Computed values

Sn<sub>2</sub>PbBa<sub>3</sub>O<sub>9</sub> (space group P-3m1, no. 164) by PBEsol => formation energy -2.16 eV/atom